Calculated properties

When C on Al's site next to Hf on Al's site in α-Al2O3 (R-3c) (charge +1, spin 1/2, about C3 symmetry, nucleus: Al with 6 O at 1.77 to 2.21 Å, 3.0 Å from the atom with the most spin, mean of 3 alike) is calculated with hybrid DFT (HSE06) (remark: this charge is never the stable one; the isotropic part lacks core polarization), the aluminum-27 A-tensor principal value closest to zero is 5.01 MHz, the principal ²⁷Al hyperfine coupling of second-largest magnitude is 5.37 MHz and the ²⁷Al principal hyperfine constant A$_{ii}$ (largest in magnitude) is 8.56 MHz.

When the vacancy–Li complex ($\mathrm{V_{N}}$–$\mathrm{Li_{Al}}$) in aluminum nitride (charge 0, spin 1/2, about Cs symmetry, nucleus: Al with 3 N at 1.84 to 1.85 Å, with the most spin, mean of 2 alike) is calculated with hybrid DFT (HSE06) (remark: the isotropic part lacks core polarization), the aluminum-27 A-tensor principal value closest to zero is 72.9 MHz, the principal ²⁷Al hyperfine coupling of second-largest magnitude is 73.4 MHz and the ²⁷Al principal hyperfine constant A$_{ii}$ (largest in magnitude) is 120 MHz.